Computed values

ordered Al₀.₅In₀.₅N [P4̄m2], [100] axis strained uniaxially by +2% | SOGGA11 (remark: without LO-TO splitting) | highest phonon wavenumber at q = 0 (without LO–TO splitting): 619 cm⁻¹
D019 Mn₃Ge | r2SCAN (remark: without LO-TO splitting) | highest phonon wavenumber at q = 0 (without LO–TO splitting): 275 cm⁻¹
Na₅Ga₂ [R3̄m] | r2SCAN | enthalpy of formation: 0.0 eV atom⁻¹
ordered Cd₀.₇₅Zn₀.₂₅S₀.₇₅Te₀.₂₅ [P3m1] | r2SCAN | V/N: 26 Å^3/atom
beta-WB [Cmcm], +2.4% uniaxial strain along [010] | PET-OMat-S (machine-learned potential) | strain energy: 5.245 meV atom⁻¹ | uniaxial normal stress (compression negative): 6.281 GPa
ordered In₀.₅Al₀.₅Sb [P4̄m2], (001) biaxial strain, ε = +0.8% | HSE06 | calculated band gap: 1.1 eV
Ba₃GeO₅ [P4̄3m] | PBEsol | orientationally averaged electronic relative permittivity εr,∞: 3.750 | n_avg (long-wavelength limit, mean over directions): 1.937 | refractive index difference ne − no: 0.000 [observed: Ba3GeO5 (tetragonal): refractive index 1.91 (at 589 nm, greatest principal value)]
Zr6Ge2Al [P-62m] | SCAN | enthalpy of formation: -0.6 eV atom⁻¹
Ba₄PtP [P2/m], (010) biaxial strain, ε = +1% | PBEsol | lowest zone-centre optic mode frequency (negative when imaginary): 44.37 cm⁻¹
Ca₂La₄Mn₂ON [I4/mmm] | r2SCAN | lowest zone-centre optic mode frequency (negative when imaginary): -33.31 cm⁻¹
BaScPt2Zn [I-4m2] | r2SCAN+SOC | V/N: 22 Å^3/atom
Al₂B [P3̄m1] | PBEsol | ρλ figure of merit for c-axis transport: 8.326 10⁻¹⁶ Ω m²
IrRh₃P₄S₄ [R3] | r2SCAN (remark: doubtful) | CBM effective mass: 0.87 mₑ
VSe [P6₃/mmc], [0001] axis strained uniaxially by +2% | r2SCAN-L (remark: not the ground state) | density of states N(E) averaged over approximately EF ± 0.2 eV: 0.302 states/eV per atom | avg. Fermi velocity vF: 2.526 10⁵ m/s | spin polarisation in the vicinity of the Fermi level: 15.18 % | largest local spin magnetic moment μ_spin: 2.570 μ_B
zincblende HgS, under +2.4% shear between [110] and [001] | rMS-RPBEl | strain energy: 1.170 meV atom⁻¹ | shear stress component: 0.589 GPa
GdNi₄Sn [Cmmm] | LDA+U+SOC | magnetization M: 1.2 μB/atom
ScCuPb [F-43m], on the lattice of ScAuPb | r2SCAN (remark: without LO-TO splitting) | highest phonon wavenumber at q = 0 (without LO–TO splitting): 162 cm⁻¹
Mg₃PCl₃ [Pm3̄m] | PET-OMat-S (machine-learned potential) | V/N: 21 Å^3/atom
AlB2-type ZrB₂ [P6/mmm], under +1.5% shear between [0001] and [11̄00] | HSE06 | calculated band gap: 0.0 eV
Al3PAs2 [I-4m2] | GFN1-xTB (tight binding) | isotropic shear modulus μ (Hill approximation): 31.26 GPa | Young's modulus (Voigt–Reuss–Hill average): 81.36 GPa | single-crystal elastic constant C11: 118.1 GPa | single-crystal elastic constant C12: 32.20 GPa | single-crystal elastic constant C13: 54.67 GPa | single-crystal elastic constant C33: 95.31 GPa
RbK₂InCl₄ [P2/m], (001) biaxial strain, ε = -1.5% | PBEsol | calculated band gap: 3.3 eV
SrCe₃Hg₄ [Im3̄m] | HISS | density of states N(E) averaged over approximately EF ± 0.4 eV: 0.700 states/eV per atom | spin polarisation in the vicinity of the Fermi level: 11.60 % | largest local spin magnetic moment μ_spin: 1.034 μ_B
Y₂NBi [P4/nmm], (110) biaxial strain, ε = +1% | PET-OMAD-S (machine-learned potential) | strain energy: 2.465 meV atom⁻¹ | average in-plane normal stress (+ tensile, − compressive): 1.691 GPa
MgHfZnGa [Pmmm] | HISS (remark: without LO-TO splitting) | highest phonon wavenumber at q = 0 (without LO–TO splitting): 304 cm⁻¹